1. decomposition of surface-bound RuO$_2$ to surface-bound RuO and oxygen adatom on Ru(10$\bar{1}$5): RPBE//rev-vdW-DF2 energy barrier for the surface reaction from the adsorbed initial state 0.41 eV, TS energy vs. gas-phase reactant -4.76 eV